A complex of a C substitutional on O and the H interstitial (C_{O}–Hᵢ) in alpha-quartz SiO₂ (μ_tot(q = 0) = 1 μB, μ_tot(q = -1) = 0 μB) was studied in r2SCAN + one-dimensional multiphonon theory with HSE06 coupling (remark: depends on where the coupling is taken; such values missed their lab check badly, and real capture can be far faster), where its electron-capture cross section of the 0 charge state at room temperature, direct multiphonon process equals 4.1e-18 cm².
A F substitutional on O (F_{O}) in polar orthorhombic HfO₂ (No. 29) (O site in a shell of 3 Hf, mean radius 2.10 Å, charge states 0 and -1 with net moments of 1 μB and 0 μB respectively, the 0 state being metastable) was studied in HSE06 + one-dimensional multiphonon theory (remark: one charge is never the lowest (negative U); near or past the s-wave limit, so it only shows fast capture; such values missed their lab check badly, and real capture can be far faster), where its electron-capture cross section of the 0 charge state at room temperature, direct multiphonon process equals 1.3e-14 cm², its electron-capture cross section of the 0 charge state at 150 K, direct multiphonon process equals 1.7e-14 cm², its electron-capture cross section of the 0 charge state at 450 K, direct multiphonon process equals 1.1e-14 cm², its electron capture coefficient C_n at room temperature by direct multiphonon capture, initial charge state 0 equals 1.1e-07 cm³/s and its E_σ for electron capture near 300 K, initial charge state q = 0 equals -0.01 eV.
A complex of a Be substitutional on Si and the H interstitial (Be_{Si}–Hᵢ) in 4H-SiC (cubic-like Si lattice site (k), N↑ − N↓ = 1 at charge 0 and 0 at charge -1 (moments in μB), local-minimum but not lowest-energy structure at charge -1) was studied in DD-r2SCAN + one-dimensional multiphonon theory with HSE06 coupling (remark: from an extrapolated curve; near or past the s-wave limit, so it only shows fast capture; such values missed their lab check badly, and real capture can be far faster), where its direct NMP hole capture cross section, 300 K, charge state -1 equals 1.6e-12 cm².
Within DD-r2SCAN + one-dimensional multiphonon theory with HSE06 coupling, a substitutional Ta dopant (Ta_{Si}) in diamond cubic Si (No. 227) (μ_tot(q = 0) = 1 μB, μ_tot(q = -1) = 2 μB) (remark: other routes probably dominate; such values missed their lab check badly, and real capture can be far faster) is found to have an electron-capture cross section of the 0 charge state at room temperature, direct multiphonon process of 8.5e-24 cm².
Within r2SCAN + one-dimensional multiphonon theory with HSE06 coupling, a Ni substitutional on In (Ni_{In}) in cubic In₂O₃ (at the In site with 6 O neighbors (average distance 2.18 Å), spin moment 0 μB in the +1 charge state and 1 μB in the 0 charge state) (remark: other routes probably dominate; depends on where the coupling is taken; such values missed their lab check badly, and real capture can be far faster) is found to have an electron-capture cross section of the +1 charge state at room temperature, direct multiphonon process of 7.1e-15 cm².
Within HSE06 + one-dimensional multiphonon theory, a Si self-interstitial (Siᵢ) in beta-Si₃N₄ (μ_tot(q = +1) = 1 μB, μ_tot(q = 0) = 0 μB) (remark: the spin is unsure; other routes probably dominate; depends on where the coupling is taken; such values missed their lab check badly, and real capture can be far faster) is found to have an electron-capture cross section of the +1 charge state at room temperature, direct multiphonon process of 3e-19 cm², an electron-capture cross section of the +1 charge state at 150 K, direct multiphonon process of 4.5e-19 cm², an electron-capture cross section of the +1 charge state at 450 K, direct multiphonon process of 3.3e-19 cm², an electron capture coefficient C_n at room temperature by direct multiphonon capture, initial charge state +1 of 4.1e-12 cm³/s and an E_σ for electron capture near 300 K, initial charge state q = +1 of -0.01 eV.
A S substitutional on Si (S_{Si}) in zinc-blende Si₀.₅Ge₀.₅ (No. 216) (alloy with ordered site occupancy, spin-only moment 1 μ_B at charge state +1, 0 μ_B at charge state 0) was studied in HISS + one-dimensional multiphonon theory with HSE06 coupling (remark: from an extrapolated curve; other routes probably dominate; such values missed their lab check badly, and real capture can be far faster), where its electron-capture cross section of the +1 charge state at room temperature, direct multiphonon process equals 5.3e-19 cm².
Within DD-r2SCAN + one-dimensional multiphonon theory with HSE06 coupling, a missing O atom (V_{O}) in beta-Ga₂O₃ (O site in a shell of 3 Ga, mean radius 1.91 Å, charge states +1 and 0 with net moments of 1 μB and 0 μB respectively, the 0 state being metastable) (remark: one charge is never the lowest (negative U); near or past the s-wave limit, so it only shows fast capture; such values missed their lab check badly, and real capture can be far faster) is found to have an electron-capture cross section of the +1 charge state at room temperature, direct multiphonon process of 1.7e-13 cm².
A complex of a missing Ga atom and the H interstitial (V_{Ga}–Hᵢ) in InGaZnO₄ (No. 10) (ordered cations, spin moment of 1 μB in the -1 charge state and 0 μB in the -2 charge state) was studied in HSE06 + one-dimensional multiphonon theory (remark: one charge is never the lowest (negative U); the carrier changes its orbital on the way; from an extrapolated curve; near or past the s-wave limit, so it only shows fast capture; depends on where the coupling is taken; such values missed their lab check badly, and real capture can be far faster), where its direct NMP hole capture cross section, 300 K, charge state -2 equals 6.1e-14 cm², its direct NMP hole capture cross section, 150 K, charge state -2 equals 7.2e-14 cm², its direct NMP hole capture cross section, 450 K, charge state -2 equals 6.3e-14 cm², its C_p (300 K, direct multiphonon capture, defect charge q = -2 before capture) equals 5e-07 cm³/s and its thermal activation energy of σ_p near 300 K, hole capture by the defect in charge state -2 equals 0.00 eV.
Within HISS + one-dimensional multiphonon theory with HSE06 coupling, a missing La atom (V_{La}) in hexagonal La₂O₃ (No. 164) (total magnetization (μB): 0 for q = -1, 1 for q = -2, metastable minimum for q = -2) (remark: a lower electronic state was found; one charge is never the lowest (negative U); the carrier changes its orbital on the way; one vibration describes it poorly; from an extrapolated curve; such values missed their lab check badly, and real capture can be far faster) is found to have an electron-capture cross section of the -1 charge state at room temperature, direct multiphonon process of 1.1e-16 cm².
Within r2SCAN + one-dimensional multiphonon theory with HSE06 coupling, a Ru substitutional on Ga (Ru_{Ga}) in wurtzite GaN (No. 186) (μ_tot(q = +2) = 1 μB, μ_tot(q = +1) = 0 μB) (remark: other routes probably dominate; such values missed their lab check badly, and real capture can be far faster) is found to have a direct NMP hole capture cross section, 300 K, charge state +1 of 2.3e-20 cm².
The Co interstitial (Coᵢ) in alpha-Al₂O₃ (μ_tot(q = +1) = 2 μB, μ_tot(q = 0) = 1 μB) was studied in DD-r2SCAN + one-dimensional multiphonon theory with HSE06 coupling (remark: one charge is never the lowest (negative U); from an extrapolated curve; other routes probably dominate; such values missed their lab check badly, and real capture can be far faster), where its electron-capture cross section of the +1 charge state at room temperature, direct multiphonon process equals 1.7e-22 cm².
The F interstitial (Fᵢ) in monoclinic ZrO₂ (total magnetization (μB): 1 for q = 0, 0 for q = -1, metastable minimum for q = 0) was studied in r2SCAN + one-dimensional multiphonon theory with HSE06 coupling (remark: such values missed their lab check badly, and real capture can be far faster), where its electron-capture cross section of the 0 charge state at room temperature, direct multiphonon process equals 6.4e-23 cm².
Within HISS + one-dimensional multiphonon theory with HSE06 coupling, a Cr substitutional on Ga (Cr_{Ga}) in cubic GaAs (μ_tot(q = 0) = 3 μB, μ_tot(q = -1) = 4 μB) (remark: from an extrapolated curve; other routes probably dominate; such values missed their lab check badly, and real capture can be far faster) is found to have a direct NMP hole capture cross section, 300 K, charge state -1 of 3.9e-17 cm².
Within DD-r2SCAN + one-dimensional multiphonon theory with HSE06 coupling, the C interstitial (Cᵢ) in w-AlN (μ_tot(q = +4) = 0 μB, μ_tot(q = +3) = 1 μB) (remark: one charge is never the lowest (negative U); the same atoms are lower as another defect; an unsure charge correction; the repulsion is overstated; such values missed their lab check badly, and real capture can be far faster) is found to have a direct NMP hole capture cross section, 300 K, charge state +3 of 2.1e-23 cm².
Within r2SCAN + one-dimensional multiphonon theory with HSE06 coupling, a substitutional F dopant (F_{C}) in C (No. 227) (μ_tot(q = -1) = 2 μB, μ_tot(q = -2) = 1 μB) (remark: one charge would lose its carrier to a band; the carrier changes its orbital on the way; such values missed their lab check badly, and real capture can be far faster) is found to have an electron-capture cross section of the -1 charge state at room temperature, direct multiphonon process of 1.3e-23 cm².
Within HISS + one-dimensional multiphonon theory with HSE06 coupling, a missing Hf atom (V_{Hf}) in zircon-type HfSiO₄ (total magnetization (μB): 2 for q = +2, 1 for q = +1, metastable minimum for q = +1) (remark: such values missed their lab check badly, and real capture can be far faster) is found to have a direct NMP hole capture cross section, 300 K, charge state +1 of 1.1e-18 cm².
A Ga substitutional on P (Ga_{P}) in ZB InP (μ_tot(q = +1) = 3 μB, μ_tot(q = 0) = 2 μB) was studied in DD-r2SCAN + one-dimensional multiphonon theory with HSE06 coupling (remark: the same atoms are lower as another defect; the spin is unsure; from an extrapolated curve; other routes probably dominate; such values missed their lab check badly, and real capture can be far faster), where its electron-capture cross section of the +1 charge state at room temperature, direct multiphonon process equals 7.8e-22 cm².
A Zn substitutional on Si (Zn_{Si}) in sinoite (Si₂N₂O) (μ_tot(q = -1) = 1 μB, μ_tot(q = -2) = 0 μB) was studied in HSE06 + one-dimensional multiphonon theory (remark: the carrier changes its orbital on the way; from an extrapolated curve; other routes probably dominate; such values missed their lab check badly, and real capture can be far faster), where its direct NMP hole capture cross section, 300 K, charge state -2 equals 6.3e-15 cm², its direct NMP hole capture cross section, 150 K, charge state -2 equals 8.6e-15 cm², its direct NMP hole capture cross section, 450 K, charge state -2 equals 7.5e-15 cm², its C_p (300 K, direct multiphonon capture, defect charge q = -2 before capture) equals 4.9e-08 cm³/s and its thermal activation energy of σ_p near 300 K, hole capture by the defect in charge state -2 equals 0.00 eV.